GGA-PBEsol predicts that Co (P63/mmc) (in uniaxial strain normal to (0001), lateral lattice held) has a distance between the Co-Co neighbours that the load stretches most (at 0% tensile strain) of 2.439 Å, a distance between the Co-Co neighbours that the load stretches most (at 1.2% tensile strain) of 2.459 Å, a distance between the Co-Co neighbours that the load stretches most (at 3% tensile strain) of 2.488 Å, a distance between the Co-Co neighbours that the load stretches most (at 6% tensile strain) of 2.537 Å and a distance between the Co-Co neighbours that the load stretches most (at 9% tensile strain) of 2.587 Å.